Simulation summary

Task: estimate the r2SCAN result for K2Zn(H2P2O7)2·2H2O (P-1).
Answer: Zn quadrupolar coupling magnitude 1.92 MHz and highest ν_NQR(Zn) 0.532 MHz

Task: estimate the r2SCAN result for Al4Cu3Rh (P4/mmm).
Answer: reflectivity at 450 nm 61 %, reflectivity at 550 nm 65 %, reflectivity at 633 nm 66 % and reflectivity at 650 nm 66 %